bare Cu(111) as against amorphous SiO₂ with 4.1 × 10¹⁴ OH/cm², initial uptake of trichloro(cyclopentadienyl)hafnium after the inhibitor aniline (100 Pa; a layer with a one-molecule gap in each cell wherever it stays), precursor at 10 Pa; transition-state theory on optB88-vdW//r²SCAN+rVV10 (no better than guessing on published processes) (remark: r2SCAN+rVV10 missed its lab check on sticking probabilities; first steps on ideal surfaces, not a film's selectivity; one patch of a glass that a learned potential made; the limits are for a further step that takes 1 s or no time; the slab has a lower form; this approach missed its lab check on selectivity; uptake on Cu(111) may be too low; uptake on SiO2 may be too low); lower bound on the uptake rate on Cu(111) relative to that on SiO₂ at 150 °C, as log10: -8.7; lower bound on the uptake rate on Cu(111) relative to that on SiO₂ at 250 °C, as log10: -9.6; lower bound on the uptake rate on Cu(111) relative to that on SiO₂ at 350 °C, as log10: -9.9; maximum log10 ratio of uptake rates, Cu(111) over SiO₂, at 150 °C (upper bound): 0.1; maximum log10 ratio of uptake rates, Cu(111) over SiO₂, at 250 °C (upper bound): 0.7; maximum log10 ratio of uptake rates, Cu(111) over SiO₂, at 350 °C (upper bound): 1.0